{"compound": "zinc-blende GeSi", "space_group": "F-43m", "system": "Ni on Ge's site, ordered model, neutral", "method": "PBEsol", "remark": "rough, as its electronic state depends on the k-points; the force constants are rough", "on-site force constant of Ni along the softest direction [eV/Å²]": 10.5, "intermediate principal on-site spring constant k_mid of nickel [eV/Å²]": 10.5, "on-site force constant of Ni along the stiffest direction [eV/Å²]": 16.4}
{"compound": "germanium", "system": "Ni interstitial defect (Ni_i), neutral charge state", "method": "HSE06", "remark": "rough, as an atom is too loosely held to be harmonic", "on-site force constant of Ni along the softest direction [eV/Å²]": 1.0, "intermediate principal on-site spring constant k_mid of nickel [eV/Å²]": 4.9, "on-site force constant of Ni along the stiffest direction [eV/Å²]": 4.9}
{"compound": "cubic diamond (carbon)", "system": "Ni interstitial defect (Ni_i), neutral charge state", "method": "r²SCAN", "on-site force constant of Ni along the softest direction [eV/Å²]": 8.1, "intermediate principal on-site spring constant k_mid of nickel [eV/Å²]": 53.4, "on-site force constant of Ni along the stiffest direction [eV/Å²]": 53.4}
{"compound": "MgO", "space_group": "Fm-3m", "system": "Ni on Mg's site, charge +2", "method": "r²SCAN", "Ni self-force constant (same in all directions) [eV/Å²]": 29.4}